Computed values

Compound	Symmetry	Case	Theory	Remark	Result
Sc10HfZrAg8	I4/mmm, No. 139	-	GGA-PBEsol	-	volume 20 Å³/atom
TiW2NbO8	Cmmm	(100) surface, 10.1 Å film	MS1	-	calculated band gap 0.0 eV
LaPd4Ge2	P42/mnm	(001) surface, 3.9 Å film	HSE	-	calculated band gap 0.0 eV
WRh2	Fmmm, No. 69	-	GGA-PBEsol	doubtful: it relaxed to a cell whose proportions differ from the given one's by over 8%	density of states within about 0.4 eV of the Fermi level 0.798 states/eV per atom
Fe2PdMn3Ni9	Imm2, No. 44	-	GGA-PBEsol	-	density of states within about 0.4 eV of the Fermi level 1.139 states/eV per atom; spin polarisation near the Fermi level -5.13 %; largest spin moment on one atom 3.163 μB; energy of mixing from FeMnNi3 and PdMnNi3 in the Imm2 structure -8.936 meV/atom
AlB2PAs2	Imm2, No. 44	-	SCAN+rVV10	-	calculated band gap 0.9 eV
LiSbSe2	I41/amd, No. 141	-	GGA-PBEsol	-	bulk modulus 50 GPa
MgCdZn4O6	-	slab cut parallel to the (100) plane, about 13 Å thick ({001} on the underlying tetragonal axes), with Sn for the outermost Zn	HSE	-	ionization energy 5.5 eV